ordered CsI₀.₅Br₀.₅ (space group #51), Ba replacing Cs (BaCs) / the study of a defect in HSE06 (on r²SCAN+rVV10's structures) / ionisation energy of the defect's deepest level with respect to the nearer band edge (HSE06): 0.39 eV / HSE06 donor level below the CBM: 0.39 eV
BaZnTiSe4 (space group P4/nbm), Br on Se's site / the study of a defect in HSE06 (on r²SCAN+rVV10's structures) / ionisation energy of the defect's deepest level with respect to the nearer band edge (HSE06): 1.22 eV / HSE06 donor transition level of the dopant below the conduction-band minimum: 1.22 eV